compound	system	method	nuclear quadrupole coupling constant (NQCC) of gallium-69 [MHz]	spin-up minus spin-down electron count in the atom's Voronoi cell [electrons]
GaN	vacant N site next to In at the Ga position (Va(N)–In(Ga)), charge +2, spin 1/2, about Cs symmetry, nucleus: Ga with 4 N at 1.92 to 2.01 Å, 5.19 Å from the atom with the most spin	r²SCAN on HSE06 geometries	19.4	0.004